Simulation summary

formula, space group, case, method, result
SiC (silicon carbide), No. 216, "struck C lattice atom, struck atom bonded to 4 Si, 39.1 eV transferred, single event, 184 atoms per cell, 0 K, initial momentum along [0.32 -0.48 1], 26° off the direction to a bonded atom, Si lying 1.7 Å downrange at a lateral offset of 0.8 Å", r²SCAN molecular dynamics, "number of vacant C sites left 1; number of vacant Si sites left 0.00; number of atoms left out of place (interstitial, shifted or on another element's site) 2; number of atoms that took a like atom's site 0.00; final distance of the struck atom from its site 4.0 Å"
C, Fd-3m, "recoiling C atom, bonded to 4 C, 184-atom cell at 0 K, kicked about 3° off [100], 52° from pointing at a bonded neighbour, on a line that passes 0.2 Å from the C atom 3.5 Å ahead, one trajectory after a recoil of 32.6 eV", r²SCAN molecular dynamics, "number of vacant C sites left 1; number of atoms left out of place (interstitial, shifted or on another element's site) 2; number of atoms that took a like atom's site 0.00; final distance of the struck atom from its site 2.9 Å"